Simulation summary

Crystal & Symmetry & Method & Mean density of states in a window of roughly ±0.2 eV centred on E$_F$ [states/eV per atom] \\
\hline
Pt$_3$Ta$_4$ & P6/mmm & TPSS & 0.572 \\